Simulation summary

* bare copper(111), tetrakis(dimethylamido)hafnium adsorbed on a full inhibitor layer of butyl(dimethylamino)dimethylsilane (bound by SiMe2(nBu)(NMe2) → SiC8H20N* + ½ H2; 1.3 per nm²), 1.48 nm² cell, gas at 10 Pa: transition-state theory on optB88-vdW//r²SCAN+rVV10 (remark: not checked against measurements; with estimated vibrations) log10 of the equilibrium fractional coverage by the intact molecule, ignoring reactions (250 °C) -5.6
* a shorted capacitor of wurtzite Al0.67Sc0.33N (0001) between Al(111) electrodes, 16 cation planes thick, ordered alloy with zigzag chains of the rarer cation, fcc Al strained to fit the film, abrupt single-domain model, at the interface that the polarization points away from: r²SCAN+rVV10 (remark: not checked against measurements; an electrode reconstructed) distance from the film's outermost cations to the electrode's first plane 2.58 Å, buckling of the electrode's first plane 0.88 Å, Bader charge of the nearer half of the electrode 5.67 e/nm², mean Bader charge of the film's outermost N -2.29 e, greatest height of the film's N beyond its outermost cations 0.57 Å
* hydrogenated amorphous silicon-carbon alloy (a-SiC:H) with 42 at.% H (model composition Si₄₀C₄₄H₆₀), reaction Si-H + HCl → Si-Cl + H2 of one molecule with one Si-H bond, at one 1.51 Å bond picked as typical, with the attacked Si bonded to 1 H and 3 C, and the leaving H to 1 Si: transition-state theory on r²SCAN+rVV10 (remark: not checked against measurements; the glass is a bond-switching model; no tunnelling or back reaction) log10 of the prefactor in s⁻¹ (including the zero-point term, 900 °C) 12.5
* C2H4 adsorbed on bare Pt(111), coverage 0.94 per nm², intact: RPBE (remark: the same calculation in r2SCAN+rVV10 missed its lab check) adsorption energy (negative if bound) -0.74 eV
* hydrogenated a-SiCN containing 39 atom % H (Si₃₆N₂₂C₂₈H₅₄ supercell), reaction Si-C + H2S → Si-SH + H-C of one molecule with one Si-C bond, at one 1.92 Å bond picked for a low transition state, with the attacked Si bonded to 2 N and 2 C, and the leaving C to 1 H and 3 Si at angles of 93°, 102° and 146° to the bond: r²SCAN+rVV10 (remark: this method missed its lab check on reaction energies; the glass is a bond-switching model) reaction energy (from the free gas and the empty glass, negative if favourable) -0.59 eV
* CoSi2 (Fm-3m), (111) surface, outer planes as cut: Co/Si/Si/Co at depths of 0.0/0.8/2.3/3.1 Å: optB88-vdW//rev-vdW-DF2 (remark: not checked against measurements) surface energy (at mid-range chemical potentials) 2.8 J/m²
* gas-phase reaction ZnEt2 → ZnHEt + C2H4: ωB97M-V//PBE0-D3(BJ) (remark: not checked against measurements) reaction enthalpy at 298 K 99.5 kJ/mol, Gibbs energy of reaction at 298 K and 1 bar 58 kJ/mol, Gibbs energy of reaction at 500 K and 1 bar 28 kJ/mol, Gibbs energy of reaction at 700 K and 1 bar -3 kJ/mol
* reaction IrCl3* + Si* → IrCl2* + SiCl* on Si-terminated IrSi(011) (axes b < a < c): optB88-vdW//rev-vdW-DF2 (remark: the same calculation in rev-vdW-DF2 missed its lab check; a bond is so stretched that an adsorbate may be little more than its pieces; the surface itself rearranges; a lower path, on which other bonds change too, may exist; the path may not begin at the reactant's pose) activation barrier from the separately adsorbed reactants 0.26 eV
* diamond cubic elemental silicon, point defect As_Si: r²SCAN with HSE06 band edges (remark: a further charge may be stable; this method missed its lab check) highest stable charge 1 e, lowest stable charge 0.00 e
* amorphous SiO₂ surface with an OH density of 4.1 nm⁻², reaction [C4H10O3P]* + Mo(CO)6 → [C4H10O3P]Mo(CO)5* + CO at a full inhibitor layer of butylphosphonic acid (bound by BuPO3H2 + OH* → PC4H10O3* + H2O; 3.4 per nm²), 1.45 nm² cell: rev-vdW-DF2//r²SCAN+rVV10 (remark: not checked against measurements; one patch of a glass that a learned potential made; the slab has a lower form) reaction energy (from the separated reactants to the adsorbed products) 0.65 eV
* amorphous In-Zn-O with In:Zn = 5:1, O atom (bonded to 3 In and 1 Zn; to 2 In and 2 Zn without the defect; 2.89 Å from the defect) at an O vacancy holding two H (charge +2; as one H on metal and a hydroxyl; the missing O was bonded to 4 In and 1 Zn; nearest metals Zn at 2.0 Å, In at 2.3 Å, In at 2.6 Å, In at 2.7 Å and In at 2.8 Å): HSE06 on r²SCAN geometries (remark: such values missed their lab check; a learned potential made the glass) quadrupole coupling C_Q of ¹⁷O -2.65 MHz
* a-SiOCN (11 at.% H, Si₄₀O₄₀N₁₈C₁₀H₁₄ supercell), reaction Si-O + H2O → Si-OH + H-O of one molecule with one Si-O bond, at one 1.68 Å bond picked for a low transition state, with the attacked Si bonded to 2 O and 2 C, and the leaving O to 2 Si at an angle of 133° to the bond: rev-vdW-DF2 on r²SCAN+rVV10 geometries (remark: not checked against measurements; the glass is a bond-switching model) energy of the molecule beside the bond before it reacts (relative to the free gas and the empty glass) -0.18 eV
* gas-phase dissociative ionization e⁻ + BH2Et → BHEt⁺ + H + 2 e⁻: ωB97M-V//ωB97X-D3(BJ) (remark: not checked against measurements) thermochemical threshold energy at 0 K 11.19 eV
* bare (0001) face of beta-Si₃N₄, surface N atom (bonded to N and 2 Si; 0.1 Å below the adsorbate-free surface's top heavy atom) beside reacted O3 (split into O (on Si) and O2 (on N and Si)), coverage 0.67 per nm²: HSE06 ΔSCF on r²SCAN+rVV10 geometries (remark: its lab check passed, but had no case like this; the surface is metastable, as it has a lower form; other products may be lower; less sure, as electrons probably drifted into a level that the hole pulls down) core-level N 1s binding energy (from the vacuum level of the adsorbate-free surface, calibrated to one measured line) 404.93 eV, core-level N 1s binding-energy shift (relative to the substrate's own line) 2.27 eV
* ligand-exchange equilibrium [Cd(H₂O)₇]²⁺ + C₃H₄N₂ ⇌ [Cd(C₃H₄N₂)(H₂O)₅]²⁺ + 2 H₂O in water, ligand, in any protonation state: pyrazole: ωB97M-V/C-PCM//B3LYP-D4 with no outer waters (remark: the same calculation in ωB97M-V/SMD missed its lab check) log10 of the binding constant at 25 °C 3.4
* SiMe3(OH) adsorbed on hydroxylated monoclinic ZrO2(-111), with 4.5 bridging OH per nm², coverage 0.75 per nm², intact: r²SCAN+rVV10 (remark: at best metastable, as a reacted form is lower in r2SCAN+rVV10; a bond of the surface opens) shortest bond from adsorbate O to surface Zr 2.24 Å, shortest hydrogen bond (O-H···O, from the adsorbate's H to the acceptor) 1.38 Å, largest change in O-H bond length on adsorption 0.122 Å, largest change in Si-O bond length on adsorption 0.016 Å, largest change in Si-C bond length on adsorption 0.014 Å
* wurtzite AlN containing 8.33 at.% lanthanum relative to total cations, stress-free, one quasi-random Al44La4N48 cell: r²SCAN+rVV10 mean Bader charge of Al 2.49 e, mean Bader charge of La 1.81 e, mean Bader charge of N -2.43 e
* monoclinic hafnium(IV) oxide (P2₁/c), point defect Rhᵢ, charge -1, atom: Hf with 7 O at 2.10 to 2.30 Å and 1 Rh at 2.71 Å, 2.7 Å from the defect: r²SCAN ΔSCF (remark: such values missed their lab check, which had only other elements; the frozen core may make Hf's shifts 10 to 20% too large) core-level Hf 4f binding-energy shift (relative to the perfect crystal) -0.80 eV, initial-state part of the Hf 4f shift (relative to the perfect crystal) -0.43 eV, final-state (screening) part of the Hf 4f shift (relative to the perfect crystal) -0.37 eV
* isolated Cu atom on suspended defect-free graphene, strained 4% biaxially in tension: r²SCAN+rVV10 (remark: not checked against measurements) barrier to pass through the sheet from where it lands 6.72 eV
* atomic N adsorbed on 4H-SiC(0001), with one H on each top Si atom, coverage 1.02 per nm², reacted: NH (with H from the surface, on Si): HSE06-D3//r²SCAN+rVV10 (remark: not checked against measurements; other products may be lower) reactive adsorption energy from the gas (negative if exothermic) -3.71 eV
* a-InGaZnO₄ model prepared by cooling at 270 K/ps, O atom (bonded to 3 In; 2.87 Å from the defect) at an O vacancy holding one H (charge +1; as H on metal; the missing O was bonded to 1 In, 1 Ga and 2 Zn; nearest metals Ga at 1.9 Å, Zn at 2.4 Å, Zn at 2.5 Å, In at 2.8 Å and Ga at 3.3 Å): LAK on r²SCAN geometries (remark: such values missed their lab check; a learned potential made the glass) quadrupole coupling C_Q of ¹⁷O 3.37 MHz
* BNB on Mo(321): RPBE//rev-vdW-DF2 (remark: the same calculation in rev-vdW-DF2 missed its lab check) formation energy (against BH3(g), NH3(g) and H2(g)) -2.61 eV
* gas-phase reaction ZrBr(NMe2)3 → Zr(NMe2)3 + Br: a collision-limit estimate on PBE0-D3(BJ) (remark: not checked against measurements) log10 of an upper bound on the high-pressure rate constant in s⁻¹ (200 °C) -33.5, log10 of an upper bound on the high-pressure rate constant in s⁻¹ (300 °C) -24.7, log10 of an upper bound on the high-pressure rate constant in s⁻¹ (400 °C) -18.5
* wurtzite gallium mononitride (P6₃mc), point defect F_N, charge +1, spin 1/2, about Cs symmetry, nucleus: N with 4 Ga at 1.90 to 1.98 Å, 3.29 Å from the atom with the most spin: DFT-HSE06 (remark: this charge is never the stable one) principal ¹⁴N hyperfine value (smallest in size) 4.64 MHz, principal ¹⁴N hyperfine value (middle in size) 4.68 MHz, principal ¹⁴N hyperfine value (largest in size) 6.53 MHz, core-polarization part of the isotropic ¹⁴N hyperfine coupling -0.44 MHz